First-principles data

Within transition-state theory on RPBE with r²SCAN+rVV10's prefactor, one Cu adatom on Cu(100) with substitutional Ir at x = 0.25 in the first atomic layer (remark: not checked against measurements; the adatom is partly embedded, or the surface buckles under it; probably depends on the cell's size; the added element's arrangement is assumed; the prefactor is assumed, and may be tenfold off) is found to have an exchange rate per path with a surface atom at 25 °C of 1400 s⁻¹, an exchange rate per path with a surface atom at 100 °C of 110000 s⁻¹, an exchange rate per path with a surface atom at 250 °C of 1.6e+07 s⁻¹ and an exchange rate per path with a surface atom at 400 °C of 2.5e+08 s⁻¹.
Within transition-state theory on r²SCAN+rVV10 with RPBE's prefactor, a single Co adatom on Co(0001) with Mg in a quarter of its top layer (remark: not checked against measurements; the added element's arrangement is assumed; the prefactor is assumed, and may be tenfold off) is found to have an exchange rate per path with a surface atom at 25 °C of 9e-12 s⁻¹, an exchange rate per path with a surface atom at 100 °C of 5.5e-07 s⁻¹, an exchange rate per path with a surface atom at 250 °C of 0.16 s⁻¹ and an exchange rate per path with a surface atom at 400 °C of 170 s⁻¹.
an individual ruthenium adatom on a two-monolayer pseudomorphic palladium film on Mo(110) was studied in transition-state theory on RPBE with r²SCAN+rVV10's prefactor (remark: not checked against measurements; the adatom is metastable, as it's lower once it enters or rearranges the surface; the adatom is partly embedded, or the surface buckles under it; probably depends on the cell's size; the added element's arrangement is assumed; the prefactor is assumed, and may be tenfold off), where its exchange rate per path with a surface atom at 25 °C equals 5.5 s⁻¹, its exchange rate per path with a surface atom at 100 °C equals 1300 s⁻¹, its exchange rate per path with a surface atom at 250 °C equals 650000 s⁻¹ and its exchange rate per path with a surface atom at 400 °C equals 2e+07 s⁻¹.
a single W adatom on W(211) was studied in transition-state theory on RPBE with PBEsol's prefactor (remark: the same calculation in r2SCAN+rVV10 missed its lab check on barriers; the prefactor is assumed, and may be tenfold off), where its exchange rate per path with a surface atom at 25 °C equals 2.3e-18 s⁻¹, its exchange rate per path with a surface atom at 100 °C equals 2.4e-12 s⁻¹, its exchange rate per path with a surface atom at 250 °C equals 1.8e-05 s⁻¹ and its exchange rate per path with a surface atom at 400 °C equals 0.11 s⁻¹.
a single adatom of Co on the Ta(110) substrate capped with one pseudomorphic Mo layer was studied in transition-state theory on PBEsol with r²SCAN+rVV10's prefactor (remark: not checked against measurements; the added element's arrangement is assumed; the prefactor is assumed, and may be tenfold off), where its exchange rate per path with a surface atom at 25 °C equals 14 s⁻¹, its exchange rate per path with a surface atom at 100 °C equals 2300 s⁻¹, its exchange rate per path with a surface atom at 250 °C equals 790000 s⁻¹ and its exchange rate per path with a surface atom at 400 °C equals 2e+07 s⁻¹.
Within transition-state theory on RPBE, a single iridium atom on the (111) face of aluminum (remark: the same calculation in r2SCAN+rVV10 missed its lab check on barriers; the adatom is metastable, as it's lower once it enters or rearranges the surface; the prefactor is assumed, and may be tenfold off) is found to have an exchange rate per path with a surface atom at 25 °C of 9.4e+08 s⁻¹, an exchange rate per path with a surface atom at 100 °C of 6.9e+09 s⁻¹, an exchange rate per path with a surface atom at 250 °C of 7.2e+10 s⁻¹ and an exchange rate per path with a surface atom at 400 °C of 2.9e+11 s⁻¹.
a single Cu adatom on Ru(0001) with Bi in a quarter of its top layer was studied in transition-state theory on RPBE with PBEsol's prefactor (remark: not checked against measurements; the clean slab's structure differs between functionals; the added element's arrangement is assumed; the prefactor is assumed, and may be tenfold off), where its exchange rate per path with a surface atom at 25 °C equals 91 s⁻¹, its exchange rate per path with a surface atom at 100 °C equals 13000 s⁻¹, its exchange rate per path with a surface atom at 250 °C equals 3.6e+06 s⁻¹ and its exchange rate per path with a surface atom at 400 °C equals 8.1e+07 s⁻¹.
Within transition-state theory on r²SCAN+rVV10, a single rhodium atom on the (100) face of iridium (remark: this method missed its lab check on barriers; the prefactor is assumed, and may be tenfold off) is found to have an exchange rate per path with a surface atom at 25 °C of 2.1e-06 s⁻¹, an exchange rate per path with a surface atom at 100 °C of 0.0091 s⁻¹, an exchange rate per path with a surface atom at 250 °C of 130 s⁻¹ and an exchange rate per path with a surface atom at 400 °C of 26000 s⁻¹.